Simulation summary

Compound  Symmetry  System  Theory  Remark  Result
the reaction Ti(N(CH3)2)2Cl2* → Ti(N(CH3)2)2Cl* + Cl* on Al-terminated γ-TiAl(110) precovered with 7.3 Cl per nm²  -  1.37 nm² cell  r2SCAN+rVV10//rev-vdW-DF2  the same calculation in rev-vdW-DF2 missed its lab check on clean surfaces' barriers; the surface itself rearranges; the layer rearranges into a lower form than its reference; the layer has a lower arrangement that the search missed; the saddle has no imaginary mode on a rigid slab; counts from the reactant's rearranged layer; the top may be too high, as its layer is in a higher form than the reactant's; the search may have missed a lower arrangement of the layer; may include a further rebuilding of the surface; the layer is metastable; the slab's lower magnetic state isn't used  activation barrier from the adsorbed reactant 0.42 eV
a-InGaZnO4 at a low density of 4.75 g/cm³  -  H atom (neighbours Ga at 1.60 Å (which has 3 O), In at 2.33 Å (4 O); nearest O at 2.74 and 2.78 Å) at an O vacancy holding one H (charge 0; as H on metal; the missing O was bonded to 2 In and 1 Ga; nearest metals Ga at 1.8 Å, In at 2.3 Å, Zn at 2.9 Å, In at 3.0 Å and Ga at 3.1 Å)  r2SCAN  a learned potential made the glass; this form is never the stable one in HSE06  net s spin on the atom (in its PAW sphere) 0.002 electrons
Be interstitial in a-Ti42Si8N50  -  optimized from starting points in the largest free-volume pockets, avg. over sites  r2SCAN  not checked against measurements; a learned potential made the glass  solution energy (against bulk Be) -0.54 eV
β-phase Si3N4(0001), clean and reconstructed  -  one impact of a neutral 5 eV H atom, normal incidence, impact line 1.78 Å from a N atom 0.8 Å below the top and 0.46 Å from a Si atom 1.9 Å below the top, slab at 0 K  r2SCAN molecular dynamics  the error in the total energy is over a tenth of the energy lost; one trajectory, not a mean  kinetic energy of the atoms that stay (at the run's end, after 87 fs) 0.21 eV; gain in potential energy (at the run's end, after 87 fs) 0.16 eV; energy carried off by the damping that stands for the surrounding solid (at the run's end, after 87 fs) 0.07 eV
gas-phase reaction TaBr3F2 + HF → TaBr2F3 + HBr  -  -  ωB97X-D3(BJ)  -  Ta-F distance (new bond in the first product) 1.88 Å; Ta-F Mayer bond order (new bond in the first product) 1.05; Hirshfeld charge on the Ta in the first product 0.77 e; H-Br distance (new bond in the second product) 1.42 Å; H-Br Mayer bond order (new bond in the second product) 0.99
bare, unpassivated (001) surface of the C54 polymorph of TiSi2  -  surface Si atom (bonded to 2 Si and 2 Ti, and to C of the adsorbate; level with the adsorbate-free surface's top heavy atom; one of 2 alike) beside reacted CF (split into C (on Si and Ti) and F (on Ti)), areal coverage of 0.64 per square nanometer  r2SCAN+rVV10  the thin slab distorts; the surface is metastable, as it has a lower form; other products may be lower  shortest bond length Si-Si 2.44 Å; longest bond length Si-Si 2.53 Å; shortest bond length Si-Ti 2.49 Å; longest bond length Si-Ti 2.72 Å; bond length Si-C (to the adsorbate) 1.78 Å
one Pb atom on a substrate-free 1T-SnS2 single layer with an isolated S vacancy in the upper atomic plane of S  -  -  RPBE on r2SCAN+rVV10 geometries  not checked against measurements  barrier to pass through the sheet from where it lands (from above) 0.90 eV; barrier to pass through the sheet from where it lands (from below) 0.97 eV
1L WSe2 covered by amorphous HfO2  -  W atom (bonded to 5 Se at 2.47 to 2.52 Å; 2.9 Å from the defect's centre; 3.0 Å into the monolayer WSe2 from the other interface) at a Se vacancy with added 2 F (charge -1; spin moment 1 μB; 1.3 Å into the monolayer WSe2 from the interface) in a stack  HSE06 ΔSCF on HSE06+D3(BJ) geometries  atoms' shifts narrowly missed their lab check; one small model of the interface; the mean of any spin-split line  core-level W 4f binding-energy shift (relative to the mean line inside the monolayer WSe2 without the defect) -0.42 eV
α-cristobalite SiO2(101) with 4.9 single silanols per nm²  -  band of the Hf-Cl stretch of Cl bonded to Hf (one mode per cell) at the reacting site before the step O-HfCl2(OH)* + H2O → O-HfCl(OH)2* + HCl (earlier: HfCl4 binds at O-H and loses Cl as HCl, then H2O replaces the grafted group's Cl with OH, releasing HCl), 1.6 nm² cell  rev-vdW-DF2  such values missed their lab check in r2SCAN+rVV10; less sure, as it couples to atoms that were held  harmonic wavenumber 363 cm-1
an extra Mo atom in amorphous Sc2O3  -  charge 0, mean over cells' lowest sites  r2SCAN  not checked against measurements; a learned potential made the glass  solution energy (against bulk Mo) 3.87 eV; solution energy (against a free Mo atom) -1.74 eV
cubic ZnSe  -  gallium on the zinc site, q = +1, no scattering by free electrons or holes  r2SCAN + T-matrix and Boltzmann transport  this method missed its lab check on dopants that give free carriers; the defect's scattering is probably a little low  threshold defect concentration (lowering the lattice thermal conductivity at 300 K by 10%) 1.8e+20 cm⁻³
initially bare Rh(111), after adsorbing 5.4 I per nm²  -  0.75 nm² cell  RPBE//r2SCAN+rVV10  r2SCAN+rVV10 missed its lab check on level shifts; r2SCAN+rVV10's magnetism here may be an artefact  work function 4.08 eV; change in work function from the unmodified surface -0.91 eV
bixbyite In2O3  Ia-3  bismuth on the indium site, charge +1, spin 1/2, on the In site with 6 O at a mean 2.19 Å, about C2 symmetry, nucleus: In with 6 O at 2.13 to 2.22 Å, 3.89 Å from the atom with the most spin, mean of 2 alike  HSE06  the isotropic part lacks core polarization  isotropic ¹¹⁵In hyperfine coupling a 15.6 MHz; axial ¹¹⁵In hyperfine coupling b (A∥ = a + 2b) 1.23 MHz
a-In-Ga-O (cation ratio In:Ga = 1:1)  -  O atom (neighbours Ga at 1.90 Å (which has 4 O), Ga at 1.97 Å (3 O), In at 2.13 Å (5 O), In at 2.24 Å (4 O); 3.14 Å from the defect) at an O vacancy holding one H (charge -1; as H on metal; the missing O was bonded to 1 In and 2 Ga; nearest metals Ga at 2.0 Å, Ga at 2.2 Å, In at 2.3 Å, In at 2.8 Å and In at 3.5 Å)  LAK on r2SCAN geometries  such values missed their lab check; a learned potential made the glass; metals trap two of the electrons, and in HSE06 such forms are almost never as stable as charge +1; includes a lasting rearrangement of the glass  quadrupole coupling C_Q of ¹⁷O 2.19 MHz; field-gradient asymmetry η 0.33
insertion reaction AlF3 + GeH2 → Al(GeH2F)F2 in the gas phase  -  -  ωB97X-D3(BJ)  -  Al-F distance (reacting bond in the first reactant) 1.64 Å; Al-F Mayer bond order (reacting bond in the first reactant) 1.15; Hirshfeld charge on the Al in the first reactant 0.86 e
RuH2F3···SiH3F product complex formed by gas-phase ligand exchange between RuHF4 and SiH4  -  2S + 1 = 4  ωB97X-V  -  Si-F distance (bond that the reaction forms) 1.66 Å; Si-F Mayer bond order (bond that the reaction forms) 0.82
diamond (C)  -  substitutional tellurium impurity, q = +1, S = 1/2, n_def = 1 × 10²⁰ cm⁻³, no scattering by free electrons or holes  PBEsol (partly with r2SCAN force constants) + T-matrix and Boltzmann transport  the same calculation in r2SCAN missed its lab check on dopants that give free carriers; leaves out scattering by the defect's spin or reorientation; from a small supercell, whose images affect the defect strongly  lattice thermal conductivity at 300 K (with only the defect's mass change) 521 W/(m K); lattice thermal conductivity at 300 K (with only the defect's force-constant change) 460 W/(m K)
an α-In2Se3-type monolayer of Ga2SSe2 (Se-Ga-S-Ga-Se from the bottom)  -  in a form with sixfold metals and the middle anion centred (AbCaB), on the polar form's lattice  LDA  not checked against measurements  energy relative to the polar form 486.14 meV per 5-atom cell
reaction CpH* → (Cp)* + H* on Al/Cu-terminated η2-CuAl(001) (axes b < c < a)  -  -  harmonic transition-state theory on rev-vdW-DF2  this method missed its lab check on barriers  log10 of the forward rate constant in s⁻¹ (200 °C) 5.6; log10 of the forward rate constant in s⁻¹ (300 °C) 7.0; log10 of the forward rate constant in s⁻¹ (400 °C) 8.0; log10 of the backward rate constant in s⁻¹ (300 °C, per site at unit coverages) 6.4; log10 of the reaction probability per collision from the gas (300 °C) 0.0
α-Al2O3  R-3c  Ga on Al's site next to interstitial O, charge +1, spin 1/2, about C1 symmetry, nucleus: Ga with 5 O at 1.82 to 2.07 Å, part of the defect, 2.5 Å from the atom with the most spin  HSE06  the isotropic part lacks core polarization  principal ⁶⁹Ga hyperfine value (smallest in size) -9.73 MHz; principal ⁶⁹Ga hyperfine value (middle in size) -10.9 MHz; principal ⁶⁹Ga hyperfine value (largest in size) -12.5 MHz
entrance-channel complex of the gas-phase MoO2Br2 + Si(NH2)(OSiH3)3 → MoO(OSi(OSiH3)3)(NH2)Br2 reaction  -  singlet; second reactant: a molecular model of an amino group on oxide; surface modeled: silicon oxynitride  ωB97M-V//ωB97X-D3(BJ)  not checked against measurements  enthalpy at 298 K relative to the separated reactants -84.5 kJ/mol
ScN  Fm-3m  under uniaxial tension along [110], all other stress components relaxed  r2SCAN  past the first instability in r2SCAN  distance between the Sc-N neighbours that the load stretches most (at 37.5% tensile strain) 2.735 Å
bulk LaF3  P-3c1  etch reaction LaF3(s) + 3 NH3(g) → La(NH2)3(g) + 3 HF(g)  HSE06-D3(BJ)//r2SCAN+rVV10  only r2SCAN+rVV10 has a lab check's verdict  overall reaction energy per atom removed 8.93 eV
Si-H bond oxidation of an edge SiH-H on an H-terminated ten-silicon cage cluster representing Si(100), by aqueous H2O2 with HCl  -  extra explicit H2O: 3, etchant: 1 M and preassociated, oxidation: single-step  r2SCAN-D4/SMD//B3LYP-D4  this method missed its lab check; the change with temperature is unreliable  log10 of the Eyring rate per bond in s⁻¹ (80 °C, 1 mol/L of preassociated etchant) -0.9